compound	case	method	remark	adsorption energy penalty vs. the clean surface (positive = weaker binding) [eV]
H2 adsorbed on Al/Rh-terminated RhAl(110) precovered with 6.9 Cl per nm²	1.01 nm² cell	rev-vdW-DF2	this method missed its lab check on clean surfaces; it may split as it lands	0.19
Al(CH3CH(CH2)CH3)3 adsorbed on Al-terminated θ-CuAl2(001) precovered with 1.1 iPr-amd per nm²	1.83 nm² cell, iPr-amd: N,N'-diisopropylacetamidinate	optB88-vdW//rev-vdW-DF2	the same calculation in rev-vdW-DF2 missed its lab check on clean surfaces; an adsorbed state may be short-lived; it binds differently on the clean surface	0.25